## monoclinic HfO2 in P2_1/c, Lu_Hf–Nb_Hf complex, charge +1, spin 1/2, about C1 symmetry
HSE results
sum of Hf atomic spin populations: -0.03 electrons
sum of Lu atomic spin populations: 0.00 electrons
sum of Nb atomic spin populations: 0.00 electrons
sum of O atomic spin populations: 1.04 electrons

## indium zinc oxide (amorphous, 2 In per 1 Zn), O atom (bonded to 4 In; 3.25 Å from the defect) at interstitial H (charge -1; as H on metal; nearest metals In at 1.8 Å, In at 2.0 Å, Zn at 2.9 Å, Zn at 3.1 Å and In at 3.4 Å)
LAK on r²SCAN geometries results
remark: such values missed their lab check; a learned potential made the glass; usually not the lowest form at this charge; the sign means little, as η is near 1
¹⁷O C_Q: -2.16 MHz